Simulation summary

compound  method  result
NV⁻ (diamond host, strain (−0.5, −0.5, +0.25)%)  ΔSCF r²SCAN  no-phonon line energy 1.937 eV
NV⁻ in strained 3C-SiC with ε = (−1.2, −1.2, 0)%  VASP (PBE, k-mesh)  no-phonon line energy 1.024 eV; Huang–Rhys parameter S 1.36
OV⁰ (3C-SiC host, strain in %: 0, 0, −2)  ΔSCF r²SCAN  no-phonon line energy 1.136 eV
hexagonal boron nitride containing substitutional carbon at B(-1,0), B(1,2), N(0,1) and N(1,1), oxygen at N(-1,1) and beryllium at B(-1,1) under a strain of (+1%, 0%)  ΔSCF with r²SCAN (spin-purified singlet)  no-phonon line energy 2.549 eV